Simulation summary

## bare 4H-SiC(112̄0) surface, etch step Cl2(g) → 2 Cl (each on 1 Si) (Cl2 breaking its Cl-Cl bond), 1.07 nm² slab cell
r2SCAN+rVV10 results
remark: the saddle may be that of another motion
Cl-Cl distance at the transition state, a bond that the reaction breaks: 2.19 Å
lower bound on the imaginary-mode wavenumber of the transition state: 42 cm⁻¹